Simulation summary

tetragonal Ti-V-Ir compound Ti2VIr3 (space group No. 123) by DFT-LDA → density of states within about 0.2 eV of the Fermi level 1.145 states/eV per atom